Computed values

MgIr6P4 [P-6m2, No. 187] by r2SCAN meta-GGA => crystallographic density Dx 13.9 g/cc
MgAg8In2 [C2/m, No. 12] by r2SCAN meta-GGA => number of electrons in occupied 4d states per Ag atom 9.8, centre of gravity of the occupied Ag 4d states with respect to the Fermi energy -5.10 eV, number of electrons in occupied 5s states per In atom 1.4, centre of gravity of the occupied In 5s states with respect to the Fermi energy -5.81 eV, number of electrons in occupied 5p states per In atom 2.6, centre of gravity of the occupied In 5p states with respect to the Fermi energy -3.41 eV
Ba3U2SnS9 [P-3m1, No. 164] by r2SCAN+rVV10 shifted to the HSE06 gap => n(E ⊥ c) at 589 nm 2.00, refractive index along the c axis at 589 nm 1.81
RhIrTe4 [P2/m, No. 10] by r2SCAN+rVV10 => (ρλ)_max (worst transport axis) 21.4 ×10⁻¹⁶ Ω m²
NaTlAl2Cl8 [R-3] by r2SCAN+rVV10 => bulk modulus B0 18 GPa
PbCu3TeO7 [Pnma, No. 62] by r2SCAN+U => total magnetic moment per atom 0.00 μ_B/atom
Cs2HgGaI3 [Immm, No. 71] by r2SCAN+rVV10 => magnitude of the Ga quadrupole coupling constant 82.9 MHz, maximum gallium nuclear quadrupole resonance (NQR) frequency 41.6 MHz
CrZrS2Br2 [Pmm2, No. 25] by r2SCAN+rVV10 => minimum Cr–S interatomic distance 2.46 Å, minimum Zr–S interatomic distance 2.51 Å, minimum Cr–Br interatomic distance 2.53 Å, minimum Zr–Br interatomic distance 2.71 Å
ScCu4Zn8 [I4/mmm, No. 139] by r2SCAN meta-GGA => interband part of Im ε(ω) at a photon energy of 0.5 eV 157, interband part of Im ε(ω) at a photon energy of 0.75 eV 77, interband part of Im ε(ω) at a photon energy of 1 eV 42, interband part of Im ε(ω) at a photon energy of 1.25 eV 29, interband part of Im ε(ω) at a photon energy of 1.5 eV 24, interband part of Im ε(ω) at a photon energy of 2 eV 12
Ba2ZnSb [Amm2, No. 38] by r2SCAN+rVV10 => total spin moment (SOC included) 0.66 μB per formula unit
Li2BaSb2 [I4/mmm, No. 139] by HSE06 hybrid DFT => calculated smallest direct band-gap energy Eg,dir 0.83 eV, calculated fundamental gap including spin–orbit effects 0.14 eV, calculated lowest direct bandgap including spin-orbit interaction 0.62 eV
LiTlS [P4/nmm, No. 129] by r2SCAN+rVV10 shifted to the HSE06 gap => calculated onset energy in excess of the band gap Eg 0.65 eV, absorption threshold for vertical transitions at α = 10 μm⁻¹ 3.15 eV, 589 nm absorption coefficient due to k-conserving transitions 0.79 per μm, ideal PCE at 0.5 μm absorber thickness (direct transitions only) 12.2 %
Ba5Fe3W2O15 [C2/m] by r2SCAN+U => mean Bader atomic volume of barium 21.0 Å3, mean Bader atomic volume of iron 8.3 Å3, mean Bader atomic volume of tungsten 8.4 Å3, mean Bader atomic volume of oxygen 12.5 Å3
YPd2Cu [I4/mmm] by r2SCAN meta-GGA => zz component of the Y electric-field-gradient tensor in its principal axis system -3.60 ×10²¹ V/m², asymmetry parameter η of the Y EFG tensor 0.00, zz component of the Pd electric-field-gradient tensor in its principal axis system 9.99 ×10²¹ V/m², asymmetry parameter η of the Pd EFG tensor 0.00, magnitude of the Pd quadrupole coupling constant 160 MHz, maximum palladium nuclear quadrupole resonance (NQR) frequency 47.9 MHz
Cs2SrUSe4 [P2/m, No. 10] by r2SCAN+rVV10 => number of electrons in occupied 5p states per Cs atom 6.0, occupied Cs 5p band center relative to the valence band maximum -9.09 eV, number of electrons in occupied 6d states per U atom 2.3, number of electrons in occupied 5f states per U atom 2.9, occupied U 5f band center relative to the valence band maximum -0.84 eV, number of electrons in occupied 4p states per Se atom 4.9
Sc5Al2Bi2 [Cmce] by r2SCAN meta-GGA => (ρλ)_max (worst transport axis) 145 ×10⁻¹⁶ Ω m²
Zn2(O2)F4 [C2/m, No. 12] by r2SCAN+rVV10 => b-axis hole mass mh,b 49 m₀
BaIrZnAl2 [P4/mmm, No. 123] by r2SCAN meta-GGA => number of electrons in occupied 5p states per Ba atom 5.9, centre of gravity of the occupied Ba 5p states with respect to the Fermi energy -14.08 eV, number of electrons in occupied 5d states per Ir atom 8.3, centre of gravity of the occupied Ir 5d states with respect to the Fermi energy -3.72 eV, number of electrons in occupied 3d states per Zn atom 10, centre of gravity of the occupied Zn 3d states with respect to the Fermi energy -7.42 eV
CsZnPuTe3 [Cmcm] by r2SCAN+rVV10 => V/N 36.7 A^3/atom
Sn5W8O22 [P63/m, No. 176] by r2SCAN+U => mh* (ab plane) 2.8 m₀, effective hole mass along the crystallographic c axis 0.79 m₀
ZrTiCSb [P-3m1, No. 164] by r2SCAN meta-GGA => Zr 4d projected DOS at the Fermi level (states/eV per Zr atom) 0.65, Ti 3d projected DOS at the Fermi level (states/eV per Ti atom) 1.19, C 2p projected DOS at the Fermi level (states/eV per C atom) 0.090, Sb 5s projected DOS at the Fermi level (states/eV per Sb atom) 0.025, Sb 5p projected DOS at the Fermi level (states/eV per Sb atom) 0.57
MgZn3Sb3 [R-3, No. 148] by r2SCAN meta-GGA => bulk modulus B0 42 GPa
Ag2ICl4 [C2/m] by r2SCAN+rVV10 => Ag 4d projected DOS at the Fermi level (states/eV per Ag atom) 0.86, I 5p projected DOS at the Fermi level (states/eV per I atom) 0.74, Cl 3p projected DOS at the Fermi level (states/eV per Cl atom) 0.61
RbLiBeTe2 [I-4m2, No. 119] by r2SCAN+rVV10 => electron effective mass in the ab plane 0.29 m₀, electron effective mass along the c axis 1.0 m₀